First-principles data

Compound, Symmetry, Case, Method, C_Q(⁷³Ge) [MHz], N↑ − N↓ in the atom's Voronoi cell [electrons]
rutile germanium dioxide, P4₂/mnm, "substitutional Ag on the Ge site, charge -1, spin 1, about D2h symmetry, nucleus: Ge with 6 O at 1.82 to 1.93 Å, 2.91 Å from the atom with the most spin, mean of 2 alike", DD-PBE0 on HSE06 geometries, -29.9, -0.002